Calculated properties

With LAK on r2SCAN geometries, we obtain for an O atom (neighbours Ga at 1.81 Å (which has 4 O), In at 2.07 Å (4 O), In at 2.42 Å (6 O); 2.03 Å from the defect) at an O vacancy (charge +2; the missing O was bonded to 1 In and 2 Ga; nearest metals Ga at 2.0 Å, In at 2.4 Å, Ga at 3.0 Å, Ga at 3.1 Å and Ga at 3.2 Å) in amorphous mixed oxide of indium, gallium and zinc in the atomic proportions 1:2:1 (remark: such values missed their lab check; a learned potential made the glass) a ¹⁷O QCC (C_Q) of 5.75 MHz and an asymmetry parameter η of the electric field gradient tensor of 0.37.
Calculations on the ligand transfer Cl* + HI → I* + HCl, which hands I to a top Hf atom (originally bonded to 4 O and 3 Cl) on chlorinated (-111)-oriented slab of monoclinic HfO2 with 9.2 × 10¹⁴ chlorine atoms per cm² (1.31 nm² cell) with HSE06-D3(BJ)//r2SCAN+rVV10 (remark: not checked against measurements; a far lower form of the product probably exists; includes the strain of a crowded layer; the product has a lower form) yield an overall reaction energy, separated reactants to separated products of 1.51 eV and a product desorption energy of 0.69 eV.
With CCSD(T) with a fixed core hole on r2SCAN+rVV10 geometries, we obtain for an Al atom (bonded to 3 C) of gaseous trimethylaluminium (AlMe3) (isolated molecule) (remark: its lab check passed, but lacked some of these elements) a shift in Al 2p3/2 core ionisation energy relative to aluminum attached to 3 Cl in AlCl3 gas of -3.20 eV.
Calculations on the Cd_C defect in WC [P-6m2] (rich limits set by the pure elements or spontaneous vacancies, ignoring other compounds) with DFT (r2SCAN) (remark: not checked against measurements) yield a heat of solution of bulk cadmium at the W-rich limit of 10.92 eV and a heat of solution of bulk cadmium at the C-rich limit of 11.38 eV.
With r2SCAN+rVV10, we obtain for Be-Si co-doped h-BN-like AlN (4.17% Be, 4.17% Si of cation sites), constrained to be planar (stress-free, one quasi-random Al44Be2Si2N48 cell) a volume/cation of 19.13 Å³ and a c/a axial ratio of 1.270.
With HSE06 on r2SCAN+rVV10 geometries, we obtain for polar o-ZrO2 with 6.25% of the cations replaced by Ga and 1.56% of the O sites left vacant as compensation ((001) film at -3% biaxial strain, one quasi-random Zr30Ga2O63 cell, uniform polarization reversal through the tetragonal structure) a theoretical bandgap (at the transition state) of 5.23 eV.
Calculations on the ligand transfer F* + SiH2Cl2 → Cl* + SiH2FCl, which hands Cl to a top Ga atom (originally bonded to 3 F and 2 O) on fluorinated β-Ga2O3(010), with 11.6 F per nm² (1.37 nm² cell) with ωB97M-V//r2SCAN+rVV10 (remark: not checked against measurements; the surface is metastable, as it has a lower form) yield an energy of the deepest minimum found relative to the separated reactants of -1.77 eV.
With DFT-PBEsol, we obtain for the band of the Si-O stretch of OH bonded to Si (mixed with the bend of OH bonded to Si; motion of the slab's own bonds; 8 modes per cell) at the reacting site before the step In-O-H* + HfCl4 → In-O-HfCl3* + HCl (earlier: InMe3 binds at O-H and loses Me as CH4, then H2O replaces the grafted group's Me with OH, releasing CH4 (twice)) on SiO2(101) (α-cristobalite, 4.9 single silanols/nm²) (1.6 nm² cell) (remark: not checked against measurements; rough, from few k-points) an IR band intensity per simulation cell (sum over both field directions parallel to the surface) of 1000 km/mol.
With r2SCAN+rVV10, we obtain for the reaction W(CO)6 → W(CO)5* + CO* (dissociative adsorption) on Re(0001) clean surface (1.05 nm² cell) (remark: the saddle may be that of another motion) a ZPE(TS) − ZPE(adsorbed state) of 0.02 eV and a zero-point correction to ETS, with the separated reactants as the zero of energy of -0.09 eV.
Calculations on the loss of one Cl atom from adsorbed MoOCl3 to the Mo(110) surface, leaving MoOCl2* and Cl*, at a CH3 precoverage of 7.1 per nm² (1.12 nm² cell) with harmonic transition-state theory on rev-vdW-DF2 (remark: this method missed its lab check on clean surfaces' barriers; the layer rearranges into a higher form than its reference, and a lower one may exist; the barrier may be too high, as the path starts above the reactants' lowest state; the saddle has no imaginary mode on a rigid slab; an earlier saddle may be higher; may be too fast, as any rise to the separated fragments isn't counted) yield a base-10 logarithm of the forward reaction rate constant in s⁻¹ at 200 °C of 1.1, a base-10 logarithm of the forward reaction rate constant in s⁻¹ at 300 °C of 3.2 and a base-10 logarithm of the forward reaction rate constant in s⁻¹ at 400 °C of 4.6.
With ωB97M-V/SMD//B3LYP-D4, we obtain for Si-H oxidation of SiH3-H by ClO⁻(aq) (3 further explicit waters, etchant at 1 mol/L, multistep oxidation) (remark: this method missed its lab check) an electronic energy change on forming the reactant complex from the isolated reactants of -16.0 kJ mol⁻¹, an electronic energy of the intermediate adduct with respect to the isolated reactants of -3.8 kJ mol⁻¹, an electronic energy of the second transition state relative to the separated reactants (H-O forms, Si-H breaks and O-Cl breaks) of 44.5 kJ/mol and an electronic energy of the post-reaction complex with respect to the separated reactants of -445.7 kJ mol⁻¹.
With DFT (r2SCAN), we obtain for the F-for-O substitution in amorphous In-Ga oxide with 1 In to every 2 Ga (at an O site originally bonded to Ga at 1.84 Å, Ga at 1.88 Å, In at 2.17 Å) (remark: a learned potential made the glass; not checked against measurements; one site in one model) a Fermi level, counted upwards from the conduction band minimum, at which the ion takes two electrons and parts into a neutral O vacancy and a distant ion (charge +1) of 0.63 eV.
Calculations on water attack on Si(OH)3-F with Si–F bond rupture in aqueous media (1 further explicit water, in pure water, associative path) with r2SCAN-D4/SMD//B3LYP-D4 (remark: this method missed its lab check) yield a reactant-complex free energy at 25 °C, referenced to the free reactants of 4.2 kJ mol⁻¹, a Gibbs free energy of the intermediate (adduct) relative to the separated reactants at 25 °C of 32.3 kJ mol⁻¹, a ΔG(separated reactants → TS2) for Si–F bond cleavage with 2 transfers of H at 25 °C of 86.7 kJ mol⁻¹ and a ΔG(separated reactants → product complex) at 25 °C of 30.3 kJ mol⁻¹.
With rev-vdW-DF2, we obtain for CHCHCHCHCHC adsorbed on the Al/Ru-terminated RuAl(110) surface (remark: this method missed its lab check) an E_f (vs. CH4(g), H2(g)) of 5.48 eV.
With r2SCAN ΔSCF on r2SCAN+rVV10 geometries, we obtain for an N atom (bonded to 2 H and C, and to Ta of the surface) of intact adsorbed aniline on amorphous Ta2O5 with 4.7 OH groups/nm² (coverage 0.79 per nm²) (remark: its lab check passed, but had no case like this; one small patch, and a learned potential made the glass; the surface is metastable, as it has a lower form) a BE(N 1s) relative to E_vac of the surface prior to adsorption (single-line experimental calibration) of 404.84 eV.
With ωB97X-D3(BJ), we obtain for the reactant complex of the gas-phase protolysis MgCp2 + CH3OH → Mg(CH3O)Cp + CpH (singlet) a H-C bond distance (bond that forms during the reaction) of 1.98 Å and a Mayer bond order of the H–C bond formed in the reaction of 0.10.
Calculations on Ga diffusion in bulk hcp Ru with RPBE (remark: the same calculation in r2SCAN missed its lab check) yield an overall diffusion activation energy (migration plus any defect formation) of 4.35 eV.
With RPBE on r2SCAN+rVV10 geometries, we obtain for 1T-HfSe2 monolayer, free-standing, with one top-side Se point vacancy and one Re atom (remark: the same calculation in r2SCAN+rVV10 missed its lab check) a −ΔE_ads at the most stable site, relative to the free atom of 4.01 eV, an energy at the top of the pass-through barrier, relative to the atom far from the sheet of -2.66 eV, a ΔE_min (ref. adatom on pristine sheet) of -0.76 eV and an energy at the through-sheet saddle point with respect to an adatom on the defect-free sheet of 0.60 eV.
With RPBE ΔSCF on r2SCAN+rVV10 geometries, we obtain for a surface N atom (bonded to 3 Ti, and to Si of the adsorbate; 0.1 Å above the adsorbate-free surface's top heavy atom) beside the adsorbed product of the step N-H* + SiH(NMe2)3 → N-SiH(NMe2)2* + HNMe2 on fully NH-covered TiN(111), with NH on the N sites that continue the bulk lattice (coverage 1.08 per nm²) (remark: its lab check passed, but had no case like this; an idealized termination; the product may have lower forms) a N 1s core-level binding energy relative to EF (calibrated against one experimental peak) of 396.41 eV and a ΔEB(N 1s) relative to the substrate line of -0.81 eV.
With RPBE-D3//r2SCAN+rVV10, we obtain for AsH3 adsorbed on a free monolayer of WSe2 (coverage 0.66 per nm², intact) (remark: not checked against measurements) an E_slab+ads − E_slab − E_ads,free of -0.25 eV.
Calculations on an O atom (bonded to 2 In and 1 Ga; 2.50 Å from the defect) at interstitial H (charge -1; as a hydroxyl; nearest metals In at 2.5 Å, Ga at 2.7 Å, In at 2.8 Å, In at 2.8 Å and In at 3.1 Å) in amorphous InGaO_x (In/Ga = 3/1) with DFT (r2SCAN) (remark: not checked against measurements; a learned potential made the glass; metals trap two of the electrons, and in HSE06 such forms are almost never as stable as charge +1; without the cell's charged background, about 0.2 eV higher per unit of positive charge; with the core hole its sign may differ) yield an initial-state O 1s core-level shift (CLS) from the mean O binding energy in the defect-free film of -0.09 eV and an initial-state O 1s core-level binding energy shift relative to the same atom in the defect-free structure of 0.04 eV.
With ωB97M-V/C-PCM//B3LYP-D4, we obtain for Hf-N cleavage by aqueous HF2⁻ etchant on surface-oxidized Hf nitride (surface cluster model HfF3-NH2) (3 further explicit waters, etchant at 1 mol/L, a path on which the metal first binds the new group) (remark: this method missed its lab check; includes the metal's uptake of water; the metal may hold too few waters) a ΔG(separated reactants → product complex) at 25 °C of -269.9 kJ mol⁻¹.
With r2SCAN with HSE06 band edges + a polaron self-interaction correction, we obtain for Hf on Ga's site in GaAl3P4 [P-43m] (an ordered alloy) (remark: this method missed its lab check on levels) an E_ZPL (hole capture, initial charge 0) of 1.86 eV, an E_rel (h⁺ capture at q = 0) of 0.11 eV and an emission bandwidth at 300 K for hole capture by a center of charge 0 of 0.17 eV.
With ωB97M-V//r2SCAN+rVV10, we obtain for the reaction Ga* + 3 F* + H(Me2amd)(g) → Ga vacancy + GaF2(Me2amd)(g) + HF(g) (Me2amd = N,N'-dimethylacetamidinate) at a top Ga atom (originally bonded to 5 F) on GaF3 in the amorphous phase (1.39 nm² cell) (remark: r2SCAN+rVV10 missed its lab check on which materials etch; one site of one small amorphous model) a net reaction energy per atom removed of 2.26 eV.